We ran r²SCAN on HfMo2N3 in P-6m2 (+2.4% biaxial strain in the (0001) plane) and found that its strain perpendicular to the (0001) plane is -1.496 %.
We ran PBE0 on hafnium silicate (HfSiO₄) in C2 and found that its calculated lowest direct bandgap is 6.946 eV.